Calculated properties

formula, case, theory, remark, normalized projection of the VBM onto O atoms, fractional contribution of titanium to the conduction band edge, fractional contribution of oxygen to the conduction band edge
Ge-substituted rutile TiO2 (1 Ge_Ti per 8-f.u. cell), "C2/m symmetry, under stress-free conditions", r2SCAN+rVV10, not checked against measurements, 0.98, 0.91, 0.06